DFT results

Compound & Space group & Case & Functional & Remark & Magnetic moment [Bohr magnetons per atom] \\
\hline
inverse perovskite Sm$_{3}$InN & - & +0.75% [001] uniaxial strain & PBE & - & 3.44 \\
Mn$_{3}$Co$_{3}$Ga$_{2}$ & R$\bar{3}$m, #166 & (0001) in-plane biaxial strain of +1.2% & PBE & doubtful & 0.31 \\
CoNi$_{2}$ & P$\bar{3}$m1, #164 & +6.75% [1$\bar{1}$00]/[0001] shear strain & PBEsol & - & 0.98 \\
orthorhombic TiNiSi & - & - & PBE & - & 0.00 \\